Computed values

cesium lead telluride Cs2PbTe2 (Ibam), -2.4% (001) biaxial strain; PET-MAD-S 1.6 (machine-learned potential); energy relative to the unstrained cell: 5.617 meV/atom; mean in-plane stress, positive in tension: -0.764 GPa
BeHgZn2Se4 (R3m), +2% uniaxial strain along [0001]; PBEsol; energy relative to the unstrained cell: 2.718 meV/atom; uniaxial stress, positive in tension: 2.038 GPa
MgTeMoO6 (P21212), +3% (001) biaxial strain; r2SCAN+rVV10 (remark: doubtful: two programs disagree under rev-vdW-DF2); energy relative to the unstrained cell: 14.97 meV/atom
N-Nb2O5, +1.5% (100) biaxial strain; r2SCAN; energy relative to the unstrained cell: 5.154 meV/atom; mean in-plane stress, positive in tension: 3.873 GPa
LaCoNb2O7Br (P4/mmm), +1.5% biaxial strain in the (001) plane; PET-OMat-S (machine-learned potential); energy relative to the unstrained cell: 4.222 meV/atom; mean in-plane stress, positive in tension: 2.791 GPa
tungstenite (WS2) (P63/mmc), strained +1.2% in shear between [1-100] and [0001]; rVV10; energy relative to the unstrained cell: 0.120 meV/atom; shear stress: 0.171 GPa
MgLaNi2Ga2 intermetallic (P-3m1), +2.4% (0001) biaxial strain; SevenNet-l3i5 (machine-learned potential); energy relative to the unstrained cell: 10.38 meV/atom; mean in-plane stress, positive in tension: 3.779 GPa
Ga5P2AsSb2 (I-4m2), (001) plane strained biaxially by -3%, remaining dimensions unchanged; PET-MAD-S 1.6 (machine-learned potential); energy relative to the unstrained cell: 20.55 meV/atom; mean in-plane stress, positive in tension: -4.884 GPa